Computed values

r2SCAN+rVV10 predicts that silicon substituted on the hafnium site at the 180° domain wall on (100) in ferroelectric Pca2_1 Hf₀.₅Zr₀.₅O₂ (with the tetragonal pattern reversed and the polar layers in register, cations ordered in planes that alternate along c, charge 0, defect at (0, 0, 0) of the non-polar parent's cell, one defect per 51 Å² of wall) has a minimum Si bond length at the lowest-energy domain-wall site of 1.64 Å, a Bader charge on Si at the lowest-energy domain-wall site of 3.27 e, a minimum Si bond length in the lower-energy domain of 1.67 Å and a QTAIM (Bader) net charge of Si in its favored domain of 3.30 e.
r2SCAN+rVV10 gives Si in place of Al at the 180° domain wall on (21-30) in wurtzite AlN (an IDB* with a kink every 2½ cells, whose step moves those kinks, charge +1, one defect per 82 Å² of wall) a minimum Si bond length at the lowest-energy domain-wall site of 1.76 Å, a Bader charge on Si at the lowest-energy domain-wall site of 3.16 e, a minimum Si bond length in the lower-energy domain of 1.77 Å and a QTAIM (Bader) net charge of Si in its favored domain of 3.15 e.
r2SCAN+rVV10 gives the Si-on-Hf substitutional defect at a head-to-tail 90° domain wall parallel to (011) in polar o-phase (Pca21) HfO₂ (twin domains related by (a,c,b), b and c interchanged, defect charge 0, site (0, 0, 0) of the nonpolar parent cell, 74 Å² of wall per defect) a minimum Si bond length at the lowest-energy domain-wall site of 1.78 Å, a Bader charge on Si at the lowest-energy domain-wall site of 3.30 e, a minimum Si bond length in the lower-energy domain of 1.76 Å and a QTAIM (Bader) net charge of Si in its favored domain of 3.29 e.